{"compound": "monoclinic In5GaSe6", "space_group": "Cm", "system": "2D sheet, 1 layer", "method": "HSE06@PBE", "calculated direct band gap [eV]": 2.356}
{"compound": "monoclinic SnSSe", "space_group": "Cm", "system": "2D sheet, 1 layer", "method": "r2SCAN+D3(BJ)", "calculated direct band gap [eV]": 1.242}
{"compound": "hexagonal germania", "system": "(0001) facet, 9.5 Å film", "method": "revTPSS", "calculated direct band gap [eV]": 3.876, "lab value": "bulk GeO2 (hexagonal, quartz type, P3121): band gap 6.6 eV"}
{"compound": "rock-salt strontium sulfide", "method": "PBEsol", "calculated direct band gap [eV]": 2.760, "lab value": "smallest direct gap 4.83 eV (NaCl structure, 2 K, at X)"}